An ordered monolayer of the sulfonic acid C10H5F17O3S (R-SO3H → RSO3* + H*, R = 1H,1H,2H,2H-perfluorodecyl, H* on a surface anion) on bare SnO2(110) in the rutile structure (1.86 × 10¹⁴ molecules/cm², 2 per cell) was studied in BEEF-vdW on rev-vdW-DF2 geometries (remark: this kind of calculation missed its lab check; sensitive to the slab's thickness; such changes were mostly too negative), where its change in work function on coating (the step in the vacuum level, with no band bending) equals -0.71 eV.
Within harmonic transition-state theory on optB88-vdW//rev-vdW-DF2, the reaction AlH(CH3)2* → AlH(CH3)* + CH3* on Al/Sc-terminated Al3Sc(111) precovered with 8.6 Cl per nm² (1.16 nm² cell) (remark: the same calculation in rev-vdW-DF2 missed its lab check on clean surfaces' barriers; an adsorbed state may be short-lived) is found to have a log10 of the backward rate constant in s⁻¹ (300 °C, per site at unit coverages) of 2.3.